Relaxed structures from a DFT study of these cases:
- (cyclopentadienyl)tris(dimethylamido)hafnium adsorbed on a full inhibitor layer of butyltrihydroxysilane (bound by Si(nBu)(OH)3 → SiC4H11O3* + ½ H2; 5.1 per nm²) on bare Ru(0001)
- the reaction [C4H11O3Si]H* + HfCp(NMe2)3 → [C4H11O3Si]Hf(C5H5)(NMe2)2* + HNMe2 (HfCp(NMe2)3 = (cyclopentadienyl)tris(dimethylamido)hafnium) at a full inhibitor layer of butyltrihydroxysilane (bound by Si(nBu)(OH)3 → SiC4H11O3* + ½ H2; 5.1 per nm²) on bare Ru(0001)
- the reaction HfCp(NMe2)3 → Hf(C5H5)(NMe2)2* + NMe2* (HfCp(NMe2)3 = (cyclopentadienyl)tris(dimethylamido)hafnium) at a full inhibitor layer of butyltrihydroxysilane (bound by Si(nBu)(OH)3 → SiC4H11O3* + ½ H2; 5.1 per nm²) on bare Ru(0001)
- the reaction HfCp(NMe2)3 → C11H22HfN3* + H* (by C-H scission; HfCp(NMe2)3 = (cyclopentadienyl)tris(dimethylamido)hafnium) at a full inhibitor layer of butyltrihydroxysilane (bound by Si(nBu)(OH)3 → SiC4H11O3* + ½ H2; 5.1 per nm²) on bare Ru(0001)
- (cyclopentadienyl)tris(dimethylamido)hafnium adsorbed on a full inhibitor layer of butyltrihydroxysilane (bound by Si(nBu)(OH)3 → SiC4H11O3* + ½ H2; 5.1 per nm²), less one molecule per cell, on bare Ru(0001)
- the reaction [C4H10O3Si]H* + HfCp(NMe2)3 → [C4H10O3Si]Hf(C5H5)(NMe2)2* + HNMe2 (HfCp(NMe2)3 = (cyclopentadienyl)tris(dimethylamido)hafnium) at a full inhibitor layer of butyltrihydroxysilane (bound by Si(nBu)(OH)3 → SiC4H11O3* + ½ H2; 5.1 per nm²), less one molecule per cell, on bare Ru(0001)
- the reaction HfCp(NMe2)3 → C11H22HfN3* + H* (by C-H scission; HfCp(NMe2)3 = (cyclopentadienyl)tris(dimethylamido)hafnium) at a full inhibitor layer of butyltrihydroxysilane (bound by Si(nBu)(OH)3 → SiC4H11O3* + ½ H2; 5.1 per nm²), less one molecule per cell, on bare Ru(0001)
- the reaction HfCp(NMe2)3 → Hf(C5H5)(NMe2)2* + NMe2* (HfCp(NMe2)3 = (cyclopentadienyl)tris(dimethylamido)hafnium) at a full inhibitor layer of butyltrihydroxysilane (bound by Si(nBu)(OH)3 → SiC4H11O3* + ½ H2; 5.1 per nm²), less one molecule per cell, on bare Ru(0001)

They can include metastable forms and reference structures, such as a clean host or a free molecule. Learned potentials proposed many of the starting structures, and made any amorphous part.

A slab (C39H100HfN3O21Ru100Si7), relaxed in r2SCAN+rVV10 with the first 50 atoms held:
271
Lattice="13.485 0 0 -6.7425 11.6784 0 0 0 35" pbc="T T F"
Ru 0 1.557 6
Ru 2.697 1.557 6
Ru 5.394 1.557 6
Ru 8.091 1.557 6
Ru 10.788 1.557 6
Ru -1.349 3.893 6
Ru 1.348 3.893 6
Ru 4.045 3.893 6
Ru 6.742 3.893 6
Ru 9.439 3.893 6
Ru -2.697 6.229 6
Ru 0 6.229 6
Ru 2.697 6.229 6
Ru 5.394 6.229 6
Ru 8.091 6.229 6
Ru -4.046 8.564 6
Ru -1.349 8.564 6
Ru 1.348 8.564 6
Ru 4.045 8.564 6
Ru 6.742 8.564 6
Ru -5.394 10.9 6
Ru -2.697 10.9 6
Ru 0 10.9 6
Ru 2.697 10.9 6
Ru 5.394 10.9 6
Ru 1.348 0.779 8.126
Ru 4.045 0.779 8.126
Ru 6.742 0.779 8.126
Ru 9.439 0.779 8.126
Ru 12.136 0.779 8.126
Ru 0 3.114 8.126
Ru 2.697 3.114 8.126
Ru 5.394 3.114 8.126
Ru 8.091 3.114 8.126
Ru 10.788 3.114 8.126
Ru -1.349 5.45 8.126
Ru 1.348 5.45 8.126
Ru 4.045 5.45 8.126
Ru 6.742 5.45 8.126
Ru 9.439 5.45 8.126
Ru -2.697 7.786 8.126
Ru 0 7.786 8.126
Ru 2.697 7.786 8.126
Ru 5.394 7.786 8.126
Ru 8.091 7.786 8.126
Ru -4.046 10.121 8.126
Ru -1.349 10.121 8.126
Ru 1.348 10.121 8.126
Ru 4.045 10.121 8.126
Ru 6.742 10.121 8.126
Ru 2.699 1.552 10.243
Ru 10.79 1.563 10.246
Ru 1.349 3.887 10.241
Ru 4.045 3.893 10.232
Ru 2.69 6.232 10.247
Ru 5.395 6.229 10.241
Ru 0.003 1.55 10.254
Ru 5.39 1.554 10.256
Ru 8.089 1.565 10.257
Ru -1.346 3.896 10.254
Ru 6.745 3.891 10.259
Ru 9.445 3.899 10.272
Ru -2.694 6.216 10.259
Ru 0.002 6.222 10.275
Ru 8.091 6.233 10.266
Ru -4.048 8.568 10.262
Ru -1.335 8.564 10.266
Ru 1.349 8.563 10.267
Ru 4.044 8.573 10.255
Ru 6.747 8.568 10.256
Ru -5.382 10.894 10.263
Ru -2.694 10.893 10.275
Ru 0.001 10.9 10.266
Ru 2.701 10.896 10.26
Ru 5.39 10.897 10.256
Ru 4.024 5.435 12.241
Ru 1.345 0.795 12.303
Ru 4.021 0.786 12.304
Ru 6.746 0.796 12.289
Ru 9.451 0.792 12.266
Ru 12.163 0.793 12.279
Ru 0.031 3.07 12.29
Ru 2.684 3.105 12.259
Ru 5.348 3.125 12.278
Ru 8.103 3.127 12.299
Ru 10.815 3.109 12.317
Ru -1.342 5.428 12.315
Ru 1.377 5.392 12.305
Ru 6.71 5.438 12.287
Ru 9.425 5.47 12.314
Ru -2.687 7.773 12.26
Ru 0.028 7.769 12.318
Ru 2.713 7.769 12.286
Ru 5.384 7.766 12.274
Ru 8.072 7.806 12.3
Ru -4.037 10.129 12.331
Ru -1.328 10.114 12.313
Ru 1.354 10.119 12.298
Ru 4.045 10.137 12.32
Ru 6.739 10.149 12.308
H 0.001 1.534 13.429
O 9.46 0.83 14.43
O 5.112 3.227 14.405
O 2.884 7.629 14.363
O -2.625 7.676 14.372
O 5.315 7.7 14.443
O 7.974 7.939 14.446
O 4.223 0.697 14.522
O 6.764 1.037 14.525
O 10.783 3.079 14.526
H 5.813 4.451 14.539
O 6.515 5.224 14.48
O -1.447 5.519 14.465
O -1.296 10.128 14.485
O 6.509 10.107 14.533
O 1.385 10.195 14.509
O 4.029 10.24 14.5
H 9.374 3.182 14.636
O 8.318 3.251 14.618
O 1.66 5.295 14.565
H -2.225 6.756 14.591
H 4.289 7.772 14.604
H 5.526 10.374 14.603
H -2.092 11.449 14.563
H 10.171 1.482 14.652
H 7.57 1.578 14.661
O 9.11 5.7 14.669
H -0.418 6.708 14.679
H 8.795 6.668 14.667
O 0.223 7.482 14.671
H -4.577 9.15 14.663
O -3.872 9.874 14.689
H 0.43 10.313 14.75
H 0.05 2.727 14.808
H 1.025 4.64 14.937
Si 5.355 1.78 15.033
Si 6.588 8.525 15.041
Si 1.707 6.871 15.12
Si -2.425 9.143 15.079
Si 2.734 10.96 15.08
Si 7.896 4.735 15.196
Si -1.677 4.114 15.253
O -0.17 3.422 15.462
H 2.281 0.806 15.927
H 0.627 1.193 16.433
C 1.682 1.286 16.706
H 1.918 2.346 16.747
H 5.475 4.601 16.794
H -1.236 8.1 16.796
H 8.62 0.542 16.866
C 5.395 1.87 16.878
H 10.394 5.212 16.868
C 2.09 6.931 16.947
C 6.767 8.498 16.885
C -2.116 8.752 16.865
C 2.616 11.403 16.89
C -2.223 4.556 16.972
H -4.306 10.595 16.97
H 10.308 0.235 17.11
C 7.636 4.692 17.058
H 2.775 6.091 17.134
H -3.54 7.144 17.128
H 7.409 7.638 17.115
H 2.712 7.829 17.056
H 7.392 9.376 17.106
H 4.531 2.467 17.195
H 6.276 2.454 17.159
H -2.194 11.625 17.317
H 7.939 3.698 17.413
H -1.435 5.202 17.384
H 6.067 6.103 17.405
H -1.773 9.634 17.41
H -0.446 11.647 17.361
C 6.197 5.027 17.497
H 8.332 5.388 17.538
C 5.405 0.55 17.63
H 10.133 2.817 17.602
H 4.921 7.658 17.655
C -3.197 8.034 17.669
H 4.98 9.402 17.681
C 5.588 8.507 17.845
H -4.083 8.659 17.772
H 1.355 9.914 17.849
H 0.357 6.081 17.944
H 0.361 7.829 17.873
C -4.489 11.059 17.935
N 1.9 0.643 18.007
C 10.946 3.453 17.977
C 1.007 6.959 18.024
H 12.813 0.128 18.118
H 11.81 2.789 18.093
H 0.336 3.636 18.138
C 2.259 10.497 18.067
H 3.013 3.604 18.214
H 3.052 9.766 18.248
H -4.361 10.481 18.844
H 5.578 3.51 18.891
C 5.785 4.582 18.905
H 11.499 0.929 18.993
C 0.941 3.622 19.035
H -2.023 6.785 18.963
C 12.278 0.165 19.072
C 5.351 0.729 19.142
C 2.357 3.591 19.071
H 4.829 5.067 19.132
C -2.702 7.637 19.057
H 7.885 0.277 19.155
H 9.722 4.735 19.157
H 5.026 10.882 19.203
C 10.554 4.049 19.325
H 6.891 7.696 19.319
C 6.097 8.448 19.284
C 2.038 11.351 19.316
H 9.602 0.388 19.386
H 4.453 1.305 19.402
C 1.593 7.026 19.43
H 6.198 1.345 19.468
H 2.25 7.899 19.488
H -2.096 8.452 19.461
H 6.59 9.398 19.525
H -0.614 10.424 19.51
H 2.233 6.153 19.593
H 8.972 6.584 19.611
H -2.108 4.681 19.676
H -2.353 10.569 19.723
H 7.723 4.357 19.86
C -1.404 11.082 19.881
Hf 1.462 1.405 19.984
C 6.766 4.851 20.037
C -3.825 7.319 20.029
H 9.31 2.45 20.097
H 4.604 7.131 20.132
N 13.185 0.417 20.176
H 6.957 5.914 20.178
C 5.044 8.112 20.325
H -4.411 8.214 20.253
H 4.228 8.836 20.314
C 10.171 3.049 20.402
C 0.474 3.599 20.376
C 2.766 3.553 20.42
H -0.075 7.999 20.424
H -0.124 6.241 20.496
C 0.544 7.104 20.529
H 10.991 2.36 20.615
H 1.201 9.797 20.598
C 1.932 10.605 20.638
H -0.557 3.61 20.694
H 3.788 3.519 20.765
H 2.89 10.167 20.922
H 6.374 4.465 20.982
H -3.448 6.919 20.975
H -5.21 10.357 20.996
H -1.262 11.2 20.956
C 1.604 3.551 21.229
H 9.907 3.553 21.335
H 5.464 8.099 21.334
C 12.569 0.084 21.449
H 1.633 11.281 21.443
N 2.489 0.496 21.505
H 1.006 7.131 21.519
H 5.622 10.684 21.515
H 11.61 0.601 21.595
H -3.575 10.17 21.662
C -4.503 10.755 21.727
H 13.226 0.355 22.278
H 1.579 3.512 22.308
H 3.611 2.037 22.404
C 3.367 0.987 22.547
H 4.31 0.424 22.574
H -4.929 10.579 22.726
H 2.904 0.875 23.539

A slab (C39H100HfN3O21Ru100Si7), relaxed in r2SCAN+rVV10 with the first 50 atoms held:
271
Lattice="13.485 0 0 -6.7425 11.6784 0 0 0 35" pbc="T T F"
Ru 0 1.557 6
Ru 2.697 1.557 6
Ru 5.394 1.557 6
Ru 8.091 1.557 6
Ru 10.788 1.557 6
Ru -1.349 3.893 6
Ru 1.348 3.893 6
Ru 4.045 3.893 6
Ru 6.742 3.893 6
Ru 9.439 3.893 6
Ru -2.697 6.229 6
Ru 0 6.229 6
Ru 2.697 6.229 6
Ru 5.394 6.229 6
Ru 8.091 6.229 6
Ru -4.046 8.564 6
Ru -1.349 8.564 6
Ru 1.348 8.564 6
Ru 4.045 8.564 6
Ru 6.742 8.564 6
Ru -5.394 10.9 6
Ru -2.697 10.9 6
Ru 0 10.9 6
Ru 2.697 10.9 6
Ru 5.394 10.9 6
Ru 1.348 0.779 8.126
Ru 4.045 0.779 8.126
Ru 6.742 0.779 8.126
Ru 9.439 0.779 8.126
Ru 12.136 0.779 8.126
Ru 0 3.114 8.126
Ru 2.697 3.114 8.126
Ru 5.394 3.114 8.126
Ru 8.091 3.114 8.126
Ru 10.788 3.114 8.126
Ru -1.349 5.45 8.126
Ru 1.348 5.45 8.126
Ru 4.045 5.45 8.126
Ru 6.742 5.45 8.126
Ru 9.439 5.45 8.126
Ru -2.697 7.786 8.126
Ru 0 7.786 8.126
Ru 2.697 7.786 8.126
Ru 5.394 7.786 8.126
Ru 8.091 7.786 8.126
Ru -4.046 10.121 8.126
Ru -1.349 10.121 8.126
Ru 1.348 10.121 8.126
Ru 4.045 10.121 8.126
Ru 6.742 10.121 8.126
Ru 2.694 1.554 10.244
Ru 10.789 1.562 10.248
Ru 1.349 3.884 10.238
Ru 4.049 3.896 10.232
Ru 2.693 6.235 10.247
Ru 5.395 6.232 10.241
Ru -0.002 1.55 10.251
Ru 5.387 1.557 10.25
Ru 8.085 1.566 10.255
Ru -1.353 3.894 10.253
Ru 6.743 3.89 10.259
Ru 9.446 3.897 10.274
Ru -2.696 6.221 10.266
Ru -0.003 6.226 10.267
Ru 8.091 6.239 10.271
Ru -4.042 8.562 10.272
Ru -1.34 8.557 10.27
Ru 1.355 8.564 10.279
Ru 4.048 8.569 10.259
Ru 6.752 8.569 10.263
Ru -5.383 10.891 10.26
Ru -2.697 10.896 10.265
Ru 0.007 10.898 10.26
Ru 2.696 10.893 10.259
Ru 5.395 10.898 10.254
Ru 4.022 5.439 12.243
Ru 1.323 0.785 12.293
Ru 4.007 0.785 12.292
Ru 6.725 0.79 12.28
Ru 9.433 0.791 12.264
Ru 12.161 0.793 12.264
Ru 0.013 3.067 12.28
Ru 2.685 3.114 12.267
Ru 5.349 3.119 12.285
Ru 8.095 3.124 12.302
Ru 10.818 3.096 12.327
Ru -1.335 5.426 12.308
Ru 1.359 5.408 12.278
Ru 6.705 5.439 12.28
Ru 9.422 5.47 12.314
Ru -2.67 7.769 12.297
Ru 0.031 7.768 12.321
Ru 2.734 7.758 12.311
Ru 5.401 7.771 12.284
Ru 8.09 7.818 12.324
Ru -4.024 10.132 12.318
Ru -1.334 10.122 12.287
Ru 1.356 10.126 12.317
Ru 4.051 10.135 12.301
Ru 6.745 10.165 12.317
H 1.341 2.335 13.399
O 9.357 0.799 14.428
O 5.128 3.196 14.433
O 6.496 5.218 14.439
O 1.49 5.303 14.447
O 2.991 7.481 14.437
O -2.502 7.654 14.379
O 4.069 10.267 14.408
O 3.962 0.873 14.534
O 6.631 0.948 14.486
O 10.757 3.057 14.519
H 5.816 4.419 14.521
O -1.421 5.469 14.496
O 5.404 7.719 14.455
O 8.063 8.012 14.504
O -1.225 10.125 14.48
O 6.532 10.138 14.539
O 1.352 10.166 14.508
H 9.309 3.158 14.642
O 8.272 3.252 14.623
O 9.126 5.691 14.624
H -1.913 6.387 14.611
H 4.38 7.693 14.647
H 5.534 10.377 14.586
H 7.485 1.381 14.682
H 10.07 1.441 14.654
H 8.899 6.675 14.671
O 0.417 7.768 14.694
H 0.805 8.702 14.682
H -0.251 10.239 14.686
H -4.47 9.301 14.767
O -3.702 9.952 14.818
H -3.07 11.667 14.828
H -0.006 2.672 14.91
H 0.879 4.649 14.853
Si 2.715 10.885 15.002
Si 5.271 1.731 15.059
Si 1.71 6.804 15.111
Si 6.655 8.565 15.073
Si -2.317 9.059 15.112
Si 7.884 4.761 15.157
Si -1.737 4.072 15.302
O -0.23 3.396 15.524
H 11.054 1.094 16.396
H 5.457 4.429 16.716
H 10.265 5.201 16.837
C 2.862 11.21 16.835
C 5.484 1.765 16.902
C 1.846 6.429 16.933
H -1.371 7.834 16.923
C 6.713 8.62 16.939
C -1.976 8.749 16.911
H 6.301 2.484 17.038
C -2.448 4.44 16.985
C 7.582 4.814 17.004
H 5.024 11.291 16.95
H -0.202 11.55 16.963
H 8.756 0.164 17.124
C 10.913 0.278 17.118
H 1.181 5.569 17.098
H 2.863 6.03 17.07
H 5.847 6.076 17.06
H 7.287 9.535 17.146
H 4.65 9.253 17.218
H 10.497 3.529 17.278
C 6.1 5.053 17.341
H 7.342 7.805 17.312
H -1.335 9.534 17.322
H 4.615 2.218 17.391
H 2.794 10.307 17.448
H 7.942 3.879 17.454
H 8.194 5.602 17.457
H -3.771 7.68 17.465
C 5.882 0.469 17.605
H 1.697 2.318 17.617
C 5.413 8.672 17.745
H -3.889 9.409 17.691
H 2.401 0.259 17.78
H 4.988 7.667 17.845
C -3.205 8.56 17.8
H -1.752 11.537 17.789
H -0.872 2.192 17.867
H 0.557 7.903 17.854
H 2.257 8.314 17.918
H -1.196 5.894 17.996
C 1.555 7.478 18.003
C -1.553 4.868 18.149
H -0.656 4.243 18.196
C 11.022 0.888 18.509
H 2.954 3.238 18.472
H 10.232 1.64 18.633
C 2.044 2.643 18.602
H -0.312 0.754 18.702
H 7.446 1.397 18.746
C 12.392 1.52 18.699
C 5.733 4.808 18.804
C 2.501 0.337 18.859
C 6.591 0.734 18.93
H 4.672 5.056 18.934
H 1.279 3.291 19.035
H 5.827 3.736 19.018
H 5.919 10.32 19.015
H 1.028 10.603 18.984
C 5.642 9.267 19.132
H 10.834 0.124 19.271
C -2.831 8.396 19.267
H 1.061 5.948 19.415
C 1.643 6.878 19.404
H -2.141 7.551 19.363
H -4.003 11.136 19.444
N 2.301 1.498 19.479
C -2.299 4.776 19.48
H -3.144 5.474 19.466
H 5.914 1.299 19.585
H -1.005 2.086 19.63
H 10.745 3.775 19.559
H 2.684 6.588 19.59
H 6.531 6.667 19.578
H 6.514 8.784 19.587
H -2.263 9.28 19.578
H 3.552 9.579 19.605
C 0.326 11.146 19.62
H 7.609 5.285 19.787
C 6.563 5.599 19.805
H -0.506 10.47 19.829
H 8.84 7.363 19.851
C 4.443 9.134 20.056
C -4.025 8.198 20.189
H -4.663 9.086 20.211
H 4.22 8.083 20.255
H 2.872 4.581 20.44
H 0.109 8.072 20.356
C 1.154 7.792 20.517
H 1.733 8.715 20.561
H 0.83 11.358 20.567
H -0.604 4.308 20.734
C -1.423 5.034 20.696
H -0.98 6.031 20.67
H 6.194 5.465 20.825
H 4.608 9.626 21.018
H -6.242 11.321 21.014
H 4.731 0.31 21.099
H 12.349 0.3 21.059
H -3.713 7.985 21.214
H 4.962 3.122 21.273
C 2.955 4.083 21.392
H 1.226 7.307 21.493
Hf 2.206 1.666 21.633
H -1.988 4.943 21.627
H -2.218 10.3 21.559
C 13.251 0.139 21.661
C 4.058 3.311 21.835
C -2.345 11.333 21.91
N 0.281 1.393 22.199
N -3.725 11.597 22.26
H 11.865 2.28 22.39
C 1.982 4.083 22.411
H 1.022 4.575 22.365
H 6.255 11.113 22.466
H -1.663 11.474 22.764
C -0.729 2.051 22.992
H -4.168 9.656 22.959
C 3.768 2.843 23.139
C -4.187 10.701 23.298
H -0.355 2.985 23.409
C 2.477 3.311 23.491
H -5.207 10.947 23.594
H 4.408 2.225 23.749
H 12.426 1.412 23.825
H -3.549 10.764 24.193
H 1.963 3.109 24.419

A slab (C28H77O21Ru100Si7), relaxed in r2SCAN+rVV10 with the first 50 atoms held:
233
Lattice="13.485 0 0 -6.7425 11.6784 0 0 0 30" pbc="T T F"
Ru 0 1.557 6
Ru 2.697 1.557 6
Ru 5.394 1.557 6
Ru 8.091 1.557 6
Ru 10.788 1.557 6
Ru -1.349 3.893 6
Ru 1.348 3.893 6
Ru 4.045 3.893 6
Ru 6.742 3.893 6
Ru 9.439 3.893 6
Ru -2.697 6.229 6
Ru 0 6.229 6
Ru 2.697 6.229 6
Ru 5.394 6.229 6
Ru 8.091 6.229 6
Ru -4.046 8.564 6
Ru -1.349 8.564 6
Ru 1.348 8.564 6
Ru 4.045 8.564 6
Ru 6.742 8.564 6
Ru -5.394 10.9 6
Ru -2.697 10.9 6
Ru 0 10.9 6
Ru 2.697 10.9 6
Ru 5.394 10.9 6
Ru 1.348 0.779 8.126
Ru 4.045 0.779 8.126
Ru 6.742 0.779 8.126
Ru 9.439 0.779 8.126
Ru 12.136 0.779 8.126
Ru 0 3.114 8.126
Ru 2.697 3.114 8.126
Ru 5.394 3.114 8.126
Ru 8.091 3.114 8.126
Ru 10.788 3.114 8.126
Ru -1.349 5.45 8.126
Ru 1.348 5.45 8.126
Ru 4.045 5.45 8.126
Ru 6.742 5.45 8.126
Ru 9.439 5.45 8.126
Ru -2.697 7.786 8.126
Ru 0 7.786 8.126
Ru 2.697 7.786 8.126
Ru 5.394 7.786 8.126
Ru 8.091 7.786 8.126
Ru -4.046 10.121 8.126
Ru -1.349 10.121 8.126
Ru 1.348 10.121 8.126
Ru 4.045 10.121 8.126
Ru 6.742 10.121 8.126
Ru 0 1.551 10.249
Ru 2.693 1.553 10.245
Ru 10.79 1.562 10.249
Ru -1.349 3.892 10.249
Ru 1.347 3.884 10.239
Ru 4.046 3.894 10.23
Ru 2.693 6.235 10.248
Ru 5.396 6.232 10.24
Ru 5.387 1.557 10.253
Ru 8.085 1.565 10.257
Ru 6.743 3.89 10.258
Ru 9.445 3.896 10.271
Ru -2.695 6.221 10.264
Ru -0.001 6.226 10.268
Ru 8.092 6.238 10.271
Ru -4.041 8.562 10.272
Ru -1.34 8.557 10.269
Ru 1.356 8.565 10.279
Ru 4.049 8.571 10.259
Ru 6.753 8.568 10.261
Ru -5.383 10.895 10.261
Ru -2.696 10.898 10.267
Ru 0.008 10.899 10.261
Ru 2.698 10.894 10.26
Ru 5.396 10.899 10.256
Ru 4.024 5.437 12.244
Ru 1.318 0.812 12.281
Ru 4.001 0.789 12.294
Ru 6.726 0.791 12.286
Ru 9.434 0.79 12.268
Ru 12.176 0.801 12.266
Ru 0.029 3.058 12.266
Ru 2.665 3.1 12.259
Ru 5.345 3.122 12.284
Ru 8.097 3.125 12.301
Ru 10.822 3.096 12.323
Ru -1.334 5.423 12.306
Ru 1.358 5.401 12.278
Ru 6.708 5.439 12.281
Ru 9.423 5.469 12.313
Ru -2.668 7.767 12.295
Ru 0.033 7.768 12.322
Ru 2.735 7.759 12.31
Ru 5.402 7.771 12.281
Ru 8.089 7.817 12.324
Ru -4.022 10.132 12.323
Ru -1.331 10.122 12.284
Ru 1.359 10.128 12.319
Ru 4.052 10.137 12.305
Ru 6.749 10.165 12.318
O 9.363 0.796 14.43
O 5.12 3.204 14.422
O 6.506 5.216 14.437
O 1.503 5.291 14.432
O 2.992 7.47 14.427
O -2.501 7.654 14.371
O 5.399 7.713 14.438
O 4.068 10.267 14.41
O 3.957 0.881 14.519
O 6.618 0.958 14.495
O 10.761 3.048 14.496
H 5.821 4.424 14.524
O -1.415 5.459 14.489
O 8.057 8.004 14.498
O -1.227 10.122 14.464
O 6.533 10.126 14.528
O 1.355 10.165 14.499
H 9.315 3.151 14.632
O 8.278 3.251 14.608
O 9.137 5.684 14.603
H -1.908 6.366 14.617
H 4.374 7.68 14.638
H 5.54 10.376 14.587
H 7.472 1.39 14.697
H 10.078 1.434 14.659
H 8.919 6.667 14.664
O 0.423 7.756 14.673
H 0.808 8.691 14.674
H -4.481 9.3 14.741
H -0.257 10.238 14.684
H 3.645 0.013 14.836
H -0.003 2.599 14.838
H 0.908 4.612 14.83
O -3.712 9.951 14.75
Si 2.715 10.884 15.014
Si 5.255 1.744 15.067
Si 1.713 6.79 15.11
Si 6.649 8.554 15.072
Si -2.329 9.065 15.099
Si 7.897 4.759 15.156
Si -1.707 4.042 15.277
O -0.189 3.373 15.405
H 11.015 1.116 16.516
H 5.491 4.427 16.738
H 10.276 5.089 16.825
C 2.83 11.197 16.85
C 5.436 1.788 16.909
C 1.834 6.412 16.926
H -1.452 7.841 16.94
C 6.682 8.602 16.933
C -2.011 8.784 16.904
C -2.401 4.365 16.971
C 7.619 4.815 17.002
H 4.988 11.295 17.025
H -0.323 11.537 17.008
H 8.709 0.138 17.125
H 6.282 2.473 17.051
H 1.167 5.552 17.079
H 2.846 6.007 17.074
H 5.881 6.069 17.107
C 10.867 0.267 17.198
H 4.617 9.238 17.193
H 7.249 9.517 17.158
H 10.584 3.43 17.262
H 7.308 7.786 17.311
H -1.335 9.545 17.3
H 4.581 2.288 17.374
H 7.993 3.883 17.448
C 6.141 5.041 17.365
H 8.234 5.606 17.445
H -3.879 7.842 17.444
H 2.746 10.285 17.448
C 5.776 0.486 17.638
C 5.367 8.638 17.717
H -3.868 9.573 17.7
H 4.936 7.633 17.782
H 0.55 7.908 17.819
C -3.249 8.672 17.793
H -1.878 11.584 17.816
H -1.184 5.858 17.967
C 1.531 7.454 18
H 2.257 8.272 17.952
C -1.539 4.835 18.143
H -0.917 2.137 18.203
H -0.64 4.217 18.238
C 10.917 0.803 18.625
H 10.131 1.56 18.748
H 7.368 1.375 18.76
C 5.804 4.767 18.829
H 13.053 0.631 18.957
C 6.494 0.742 18.961
C 12.278 1.401 18.955
H 5.93 3.698 19.03
H 4.74 4.982 18.983
H 5.851 10.248 19.044
H 0.814 10.534 19.005
C 5.58 9.191 19.124
H 10.674 0.002 19.33
H -2.243 7.574 19.333
C -2.89 8.454 19.257
C -2.334 4.781 19.447
H 10.294 5.461 19.365
H 0.915 5.939 19.38
C 1.545 6.835 19.396
H 10.725 3.776 19.545
H 5.843 1.33 19.619
H 2.558 6.48 19.618
H 6.559 6.635 19.624
H 6.45 8.699 19.57
H -2.286 9.302 19.597
H 3.487 9.479 19.597
C 0.2 11.151 19.666
H 7.689 5.288 19.773
C 6.634 5.564 19.823
H 8.766 7.451 19.838
H 12.289 1.889 19.932
C 4.378 9.026 20.037
H -0.653 10.546 19.977
H -4.727 9.187 20.14
H 4.158 7.969 20.205
C -4.101 8.292 20.161
H 0.043 8.112 20.29
C 1.062 7.771 20.494
H 1.69 8.659 20.573
H 0.79 11.372 20.558
C -1.527 5.11 20.693
H -1.136 6.128 20.662
H -0.673 4.434 20.794
H 6.3 5.393 20.848
H 4.54 9.493 21.011
H -3.809 8.111 21.197
H 1.06 7.276 21.467
H -2.135 5.016 21.595
